DFT results

Ru3CoNi4 (space group P4/mmm, #123)
functional: PBEsol+DMFT
theoretical band gap: 0.0 eV

K3CrO8 (space group I-42m, #121)
functional: hybrid DFT (HSE06)
theoretical band gap: 3.9 eV

Ba2HfGeO6 (space group P4/mmm, #123)
functional: evGW0@PBEsol
theoretical band gap: 5.1 eV

LuTaSe4 (space group P2/c), at 0.5 GPa
functional: MS1
theoretical band gap: 0.7 eV

Ca2NiI (space group P21/m)
functional: PBEsol+DMFT
theoretical band gap: 0.0 eV

NiPd3Au3Al (space group Ama2)
functional: SG4
theoretical band gap: 0.0 eV

Hf3Si5Ge (space group C2, #5), with the lattice vectors of Ti3Si5Ge
functional: DFT (r2SCAN)
theoretical band gap: 0.0 eV

Al5As3Se3 (space group Pmm2, #25), at p = 1.5 GPa
functional: rev-vdW-DF2
theoretical band gap: 1.2 eV

Ti5Ru3 (space group P4/mmm, #123), ε_biax = +1.6% in the (100) plane
functional: DFT (r2SCAN)
theoretical band gap: 0.0 eV

C2HgN2Te2 (space group Cmce, #64)
functional: DFT (LDA)
theoretical band gap: 0.0 eV

ZrNbMnFe (space group F-43m, #216)
functional: PBEsol+SOC
theoretical band gap: 0.0 eV

PbGe3 (space group I-42d, #122), with the lattice vectors of SnGe3
functional: DFT (r2SCAN)
theoretical band gap: 0.0 eV

CCl3F3Si (space group C2/m, #12), +2.4% uniaxial deformation along [100]
functional: r2SCAN0
theoretical band gap: 9.0 eV

NbMoSi2C4 (space group P3m1, #156), P3m1 configuration, 10% heteroatomic pairs
functional: mBEEF
theoretical band gap: 0.0 eV

Cs3Cl2Br (space group P-6m2), -0.8% uniaxial strain along [0001]
functional: rSCAN
theoretical band gap: 5.0 eV

ordered KTa0.5Nb0.5O3 (space group Cm, #8), +2% uniaxial deformation along [001]
functional: hybrid DFT (HSE06)
theoretical band gap: 3.3 eV
experiment: unstrained KTa0.5Nb0.5O3 (alloy): band gap 3.6 eV